DFT results

With mBJ, we obtain for Tl₃BaBr₅ [P2₁2₁2₁] a calculated excess of the least direct gap over the band gap in mBJ of 0.03 eV. Calculations on Cs4PbSn3 [Cc] with mBJ yield a calculated excess of the least direct gap over the band gap in mBJ of 0.04 eV. Calculations on LiZrIrSn [F-43m] with mBJ yield a calculated excess of the least direct gap over the band gap in mBJ of 0.48 eV. Calculations on AgSbP₂S₆ [P3̄1c] with mBJ yield a calculated excess of the least direct gap over the band gap in mBJ of 0.42 eV. Calculations on HfAuAl [F4̄3m] with mBJ yield a calculated excess of the least direct gap over the band gap in mBJ of 0.16 eV. With mBJ, we obtain for Ac₂HAsO₂ [Imm2] a calculated excess of the least direct gap over the band gap in mBJ of 0.13 eV. With mBJ, we obtain for BaHgO₂ [R3̄m] a calculated excess of the least direct gap over the band gap in mBJ of 0.28 eV. With mBJ, we obtain for indium(III) telluride (In₂Te₃) [Cc] a calculated excess of the least direct gap over the band gap in mBJ of 0.00 eV. With mBJ, we obtain for half-Heusler LiMgBi [F-43m] a calculated excess of the least direct gap over the band gap in mBJ of 0.00 eV. Calculations on TlSrPbTaO₆ [R3] with mBJ yield a calculated excess of the least direct gap over the band gap in mBJ of 0.24 eV. Calculations on strontium gallium tantalate (Sr₂GaTaO₆) [I4/m] with mBJ yield a calculated excess of the least direct gap over the band gap in mBJ of 0.00 eV. Calculations on Cs₂HgSn [Cmcm] with mBJ yield a calculated excess of the least direct gap over the band gap in mBJ of 0.00 eV.